* delafossite ScCuO2 (R-3m, #166), +1.5% biaxial strain parallel to (11-20): MACE-MPA-0 (machine-learned potential) lowest optical phonon at the zone centre (negative if imaginary) 122.0 cm⁻¹
* Ag1 Cd1 Y2 (P4/mmm, #123): PET-OMat-S (machine-learned potential) lowest optical phonon at the zone centre (negative if imaginary) 79.41 cm⁻¹
* Al1 In4 N5 (Imm2, #44): r2SCAN meta-GGA lowest optical phonon at the zone centre (negative if imaginary) 80.06 cm⁻¹
* rhombohedral selenium (R-3, #148), pressure: 8 GPa: HSE06+D3 lowest optical phonon at the zone centre (negative if imaginary) 104.3 cm⁻¹
* Ge1 Pb1 Si2 Sn4 (Cm, #8), +3% biaxial strain parallel to (001): DFT-LDA lowest optical phonon at the zone centre (negative if imaginary) 33.21 cm⁻¹
* As1 Ga4 N2 Sb1 (Pmm2, #25): HSE06 hybrid DFT lowest optical phonon at the zone centre (negative if imaginary) -111.2 cm⁻¹
* Ca2 La1 Ni1 Sr1 (P4/mmm, #123), -2.25% biaxial strain parallel to (100): SevenNet-l3i5 (machine-learned potential) lowest optical phonon at the zone centre (negative if imaginary) -74.18 cm⁻¹
* Cl2 Cs1 (I4/mmm, #139): r2SCAN meta-GGA lowest optical phonon at the zone centre (negative if imaginary) 21.41 cm⁻¹, mean electronic relative permittivity 2.966, long-wavelength refractive index (mean over directions) 1.722, birefringence (extraordinary less ordinary index) 0.633
* LiCo2GaSe4 (I-42m): HSE06 hybrid DFT lowest optical phonon at the zone centre (negative if imaginary) 85.12 cm⁻¹
* Cd1 Hg6 S7 (R3m, #160): r2SCAN meta-GGA lowest optical phonon at the zone centre (negative if imaginary) 15.08 cm⁻¹
* Ga1 P1 Si1 (R3m, #160): GGA-PBEsol lowest optical phonon at the zone centre (negative if imaginary) 70.34 cm⁻¹, mean lattice thermal conductivity at 300 K 52.40 W/(m K), lattice thermal conductivity across the c axis at 300 K 56.95 W/(m K), lattice thermal conductivity along the c axis at 300 K 43.29 W/(m K), mean lattice thermal conductivity at 300 K with a single isotope of each element 54.65 W/(m K)
* WFe2 (Fd-3m): SevenNet-l3i5 (machine-learned potential) lowest optical phonon at the zone centre (negative if imaginary) 82.22 cm⁻¹
* As1 Ga2 In1 Sb2 (Imm2, #44), uniaxial strain ∥ [001]: +1.5%: GGA-PBEsol lowest optical phonon at the zone centre (negative if imaginary) 42.01 cm⁻¹
* rhombohedral antimony telluride, +1.6% [1-100] uniaxial strain, lateral dimensions fixed: MACE-MPA-0+D3(BJ) (machine-learned potential) lowest optical phonon at the zone centre (negative if imaginary) 53.93 cm⁻¹
* As4 Ca2 In2 Sr1 (C2/m, #12): PET-OMat-S (machine-learned potential) lowest optical phonon at the zone centre (negative if imaginary) 57.52 cm⁻¹
* Al4 Fe1 Hf3 (P4/mmm, #123): r2SCAN meta-GGA lowest optical phonon at the zone centre (negative if imaginary) 71.02 cm⁻¹
* Pb2 Si3 Sn3 (Amm2, #38), pressure: 3 GPa: HISS lowest optical phonon at the zone centre (negative if imaginary) 22.05 cm⁻¹
* Au1 Nb7 (P4/mmm, #123): r2SCAN meta-GGA lowest optical phonon at the zone centre (negative if imaginary) 93.90 cm⁻¹
* Ba3 In1 N3 (P63/m, #176): r2SCAN meta-GGA lowest optical phonon at the zone centre (negative if imaginary) 68.25 cm⁻¹, mean lattice thermal conductivity at 300 K 2.032 W/(m K), lattice thermal conductivity across the c axis at 300 K 1.724 W/(m K), lattice thermal conductivity along the c axis at 300 K 2.647 W/(m K), mean lattice thermal conductivity at 300 K with a single isotope of each element 2.034 W/(m K)
* As6 Ga5 In3 P2 (R3m, #160): r2SCAN meta-GGA lowest optical phonon at the zone centre (negative if imaginary) 27.34 cm⁻¹
* Ba1 Nb1 O8 P2 (C2/m, #12), uniaxial strain ∥ [100]: +2.25%: r2SCAN meta-GGA lowest optical phonon at the zone centre (negative if imaginary) 58.37 cm⁻¹
* Ge1 Si6 Sn1 (P-42m, #111), +2.4% biaxial strain parallel to (001): GGA-PBEsol lowest optical phonon at the zone centre (negative if imaginary) 80.33 cm⁻¹
* Ti3 W5 (Im-3m, #229): PET-MAD-S 1.6 (machine-learned potential) lowest optical phonon at the zone centre (negative if imaginary) 120.2 cm⁻¹
* Ge1 Si1 (R-3m, #166), +2% biaxial strain parallel to (11-20): GFN1-xTB (tight binding) lowest optical phonon at the zone centre (negative if imaginary) 49.96 cm⁻¹